## thermal ALD of CuAl2 on Al-terminated θ-CuAl2(001) from [Cu(Me-amd)]2, then AlH(CH3)2, doses: 10 Pa for 2 s then 100 Pa for 10 s, with 5 s purges, Me-amd: N,N'-dimethylacetamidinate
a mean-field microkinetic model on optB88-vdW//rev-vdW-DF2 (worse than guessing on published processes) results
remark: this model missed its lab check; growth from the precursor alone may be false; the precursor already loosens a ligand as it lands; the model has no sink for the precursor's carbon, so any that stays limits growth; saturation is unsure, as dense layers rebuild the surface; the cycles deposit an excess of the co-reactant's metal, off the film's composition, with solid AlN favoured; the co-reactant alone keeps depositing its own metal; the cycles swing, perhaps falsely, and their mean is taken
net Al growth per cycle (200 °C): 44 atoms/nm²
net Cu growth per cycle (200 °C): 0.81 atoms/nm²